- K$_{2}$Mg$_{2}$SbBi (P4mm): optPBE-vdW mean electron mass 0.10 m_e
- ordered BeCdS$_{0.5}$Te$_{1.5}$ (Pmm2): AM05 mean electron mass 0.15 m_e
- Ge5SnN8 (R-3m): PBEsol mean electron mass 0.18 m_e
- Ba$_{3}$As$_{2}$P (P$\bar{6}$2m): PBEsol mean electron mass 0.25 m_e
- MgZnC4N4S4 (I-4): r2SCAN (remark: doubtful) mean electron mass 7.98 m_e
- MgAs2 (I4122): rSCAN mean electron mass 0.16 m_e
- Cs2Rb2TeHI (Imm2): r2SCAN mean electron mass 0.49 m_e
- BeHgCd$_{2}$S$_{4}$ (R3m): r2SCAN mean electron mass 0.16 m_e
- ordered In$_{0.5}$Al$_{0.5}$P$_{0.5}$Sb$_{0.5}$ (P$\bar{4}$m2): SCAN mean electron mass 0.08 m_e
- magnesium molybdate (Cmcm): r2SCAN (remark: doubtful) mean electron mass 3.17 m_e
- Ga5Al3Sb2As6 (Amm2): PBEsol mean electron mass 0.05 m_e
- Pb$_{4}$CdTe$_{2}$Se$_{3}$ (Cm): PBEsol (remark: doubtful: the gap is so narrow that the bands may be inverted) mean electron mass 0.20 m_e
- AlGaSeS (Pm): r2SCAN+D3(BJ) mean electron mass 0.48 m_e
- Sn2SiC3 (Imm2): GLLB-SC mean electron mass 0.32 m_e
- Ba$_{3}$Pb$_{3}$Sr$_{2}$Ta$_{4}$O$_{18}$ (P$\bar{6}$): PBEsol mean electron mass 1.14 m_e
- PtPbF$_{6}$ (R$\bar{3}$): AK13 (remark: doubtful) mean electron mass 1.71 m_e